DFT results

crystal, symmetry, case, theory, median free path of the heat carriers [nm], median group speed of heat-conducting phonon modes [km s⁻¹], κ-weighted median phonon relaxation time [ps]
Ca2MgMoO6, P21/c, T/K = 600, r2SCAN, 14, 3.8, 3.1
NaAgO, I4/mmm, at 300 K, r2SCAN, 33, 1.9, 17
RbLiU2S5, I4/mcm, at 300 K, r2SCAN, 27, 2.0, 14
CaY2S4, Pnma, at 600 K, r2SCAN, 13, 2.8, 4.0
Y3BiO3, C2/m, at 300 K, r2SCAN, 29, 2.4, 11
TiFeRhGa, F-43m, at 600 K, r2SCAN, 13, 2.9, 5.4
Mg5CoO6, C2/m, T/K = 300, r²SCAN+U, 76, 5.4, 13
CaNiP2O7, P-1, T/K = 300, r²SCAN+U, 5.6, 3.0, 1.9
Ca5SeS4, C2/m, at 300 K, r2SCAN, 35, 3.0, 11
Na2PtO2, Immm, T/K = 600, r2SCAN, 20, 3.2, 6.1
Fe4O3F5, Cmcm, T/K = 600, r²SCAN+U, 7.8, 3.2, 1.9
Sr2BiGaS5, Cmc21, T/K = 300, r²SCAN+rVV10, 21, 1.9, 10